Simulation summary

With GGA-PBEsol, we obtain for SrScAg2Ga2 [#164] an electronic density of states near the Fermi level (within about 0.2 eV) of 0.504 states/eV per atom.